{"compound": "bare amorphous InGaZnO4", "system": "band of the symmetric C-H stretch of CH3 bonded to Al (the higher in wavenumber of 2 such; one mode per cell) at the reacting site before the step AlMe2* → AlMe* + Me* (earlier: AlMe3 monomer dissociates at its bond to Me), in-plane cell area of 1.2 nm²", "method": "PBEsol", "remark": "such values missed their lab check in r2SCAN+rVV10; one small patch, and a learned potential made the glass", "ω_harm [cm⁻¹]": 2934}
{"compound": "wurtzite GaN", "space_group": "P63mc", "system": "P on N's site next to interstitial F, charge +3, C1 symmetry, local vibrational mode: the highest of 5, mainly a stretch of N-P", "method": "HSE06 at r²SCAN's lattice", "remark": "the structure may be metastable in r2SCAN", "harmonic vibrational wavenumber [cm⁻¹]": 869}
{"compound": "diamond-cubic germanium", "system": "C–F complex (C_Ge–F_i), at the measured lattice, charge +1, Cs symmetry, local vibrational mode: the highest of 4", "method": "PBEsol", "harmonic mode frequency ω (64-site supercell, Brillouin zone sampled at one point) [cm⁻¹]": 562}
{"compound": "amorphous SiO2 with a surface OH density of 4.1 nm⁻²", "system": "band of the C-H stretch of CH2 bonded to C and N (mixed with the antisymmetric C-H stretch of CH2 bonded to two C; the highest in wavenumber of 3 such; 2 modes per cell) at the reacting site after the step O-H* + SiMe3(NC4H8) → O-SiMe2(NC4H8)* + CH4, in-plane cell area of 1.5 nm²", "method": "rev-vdW-DF2", "remark": "such values missed their lab check in r2SCAN+rVV10; one small patch, and a learned potential made the glass; the product may have lower forms", "mean harmonic wavenumber weighted by IR intensity [cm⁻¹]": 2993}
{"compound": "aminated monoclinic HfO2(001) covered with bridging NH2 (3.8 per nm²) and bridging OH (3.8 per nm²)", "system": "band of the rock of CH3 bonded to Si (the highest in wavenumber of 3 such; 3 modes per cell) at the reacting site after the step N-H* + SiMe3(NMe2) → N-SiMe3* + HNMe2, in-plane cell area of 1.1 nm²", "method": "rev-vdW-DF2", "remark": "such values missed their lab check in r2SCAN+rVV10; the product may have lower forms", "mean harmonic wavenumber weighted by IR intensity [cm⁻¹]": 857}
{"compound": "Ru(0001) (clean)", "system": "band of the Ni-C stretch of C bonded to Ni and O (one mode per cell) at the reacting site after the step Ni(CO)4 → Ni(CO)3* + CO*, in-plane cell area of 1.0 nm²", "method": "r²SCAN+rVV10", "remark": "such values missed their lab check in r2SCAN+rVV10; the product may have lower forms", "ω_harm [cm⁻¹]": 504}
{"compound": "β-Si3N4(10-10) with 4.5 NH2/nm² and 4.5 NH/nm²", "system": "band of the Si-N stretch of NH2 bonded to Si (mixed with the motion of the slab's own bonds; 6 modes per cell) at the reacting site before the step N-H* + HfCl4 → N-HfCl3* + HCl, in-plane cell area of 1.3 nm²", "method": "rev-vdW-DF2", "remark": "such values missed their lab check in r2SCAN+rVV10", "mean harmonic wavenumber weighted by IR intensity [cm⁻¹]": 839}